DFT results

crystal & space group & system & functional & remark & result \\
\hline
Bi$_{2}$Cd & I4$_{1}$22, tetragonal & Ga substitutional on Cd, 1 in 8 & HSE06 hybrid DFT & - & DOS within ~0.4 eV of E$_{F}$ 0.131 states/eV per atom \\
Ge$_{3}$BiGaTe$_{6}$ & Cm, monoclinic & - & HSE06 hybrid DFT & - & DOS within ~0.4 eV of E$_{F}$ 0.262 states/eV per atom \\
Sc$_{3}$PTe & P$\bar{1}$, triclinic & neutral Sc vacancy (site 3 of 3), 30-atom cell & r2SCAN+D3(BJ) & - & DOS within ~0.4 eV of E$_{F}$ 0.751 states/eV per atom \\
IrMgLi$_{2}$ & P$\bar{4}$3m, cubic & - & r2SCAN-L & - & DOS within ~0.4 eV of E$_{F}$ 0.329 states/eV per atom \\
TlMoO$_{4}$ & Cmmm, orthorhombic & - & AM05 & doubtful: it relaxed to a cell whose proportions differ from the given one's by over 8% & DOS within ~0.4 eV of E$_{F}$ 0.330 states/eV per atom; maximum atom-resolved spin moment 0.000 μ_B \\
Sr$_{2}$SiGeS$_{6}$ & Fm$\bar{3}$m, cubic & - & r2SCAN meta-GGA & - & DOS within ~0.4 eV of E$_{F}$ 0.456 states/eV per atom; VRH shear modulus G 37.73 GPa; VRH Young's modulus 95.90 GPa; ν$_{VRH}$ 0.271; isotropic aggregate V$_{P}$ 5.712 km s⁻¹; v$_{t}$ (polycrystal) 3.201 km s⁻¹ \\
Nb$_{4}$Ta$_{3}$C$_{3}$N$_{4}$ & P3m1, trigonal & - & DFT-LDA & - & DOS within ~0.4 eV of E$_{F}$ 0.459 states/eV per atom \\
Nb$_{7}$TaN$_{5}$ & Amm2, orthorhombic & neutral Nb vacancy (site 1 of 4), 26-atom cell & HSE06 hybrid DFT & - & DOS within ~0.4 eV of E$_{F}$ 0.382 states/eV per atom \\
W$_{3}$V$_{2}$Ta & P4/mmm, tetragonal & - & AM05 & - & DOS within ~0.4 eV of E$_{F}$ 0.826 states/eV per atom \\
NiZrSi & Pnma, orthorhombic & neutral antisite Zr on the Ni sublattice, 24-atom cell & AM05 & - & DOS within ~0.4 eV of E$_{F}$ 0.578 states/eV per atom \\
SnNi$_{2}$S$_{4}$ & Fd$\bar{3}$m, cubic & - & HSE06 hybrid DFT & - & DOS within ~0.4 eV of E$_{F}$ 0.603 states/eV per atom \\
GaAgPdPt & P4mm, tetragonal & - & mBEEF & - & DOS within ~0.4 eV of E$_{F}$ 0.254 states/eV per atom \\
BaNb4O6 & P4/mmm & Pb substituting for Nb (5-fold site), 12.5% Pb & r2SCAN+SOC & - & DOS within ~0.4 eV of E$_{F}$ 0.218 states/eV per atom \\
Pd$_{9}$Cr$_{2}$Sc & P4/mmm, tetragonal & neutral antisite Pd on the Sc sublattice, 48-atom cell & r2SCAN meta-GGA & not the ground state & DOS within ~0.4 eV of E$_{F}$ 1.062 states/eV per atom; spin polarization around the Fermi energy 35.04 %; maximum atom-resolved spin moment 3.524 μ_B \\
Nb5Ga2Sb & I4/mcm & neutral Nb vacancy (11-fold site), 32-atom cell & SOGGA & - & DOS within ~0.4 eV of E$_{F}$ 0.532 states/eV per atom \\
Ru$_{7}$Hf$_{4}$Si$_{6}$ & Im$\bar{3}$m, cubic & - & vdW-DF2 & - & DOS within ~0.4 eV of E$_{F}$ 0.648 states/eV per atom \\